{"compound": "Zr4Si2CN", "space_group": "P-3m1", "system": "under biaxial strain of -2.25% in the (0001) plane", "method": "optB86b-vdW", "cell volume per atom [Å3/atom]": 15.3}
{"compound": "KBiZr2O6", "space_group": "P4mm", "system": "constrained to the KBiTi2O6 lattice", "method": "PBEsol", "calculated band-gap energy [eV]": 3.45}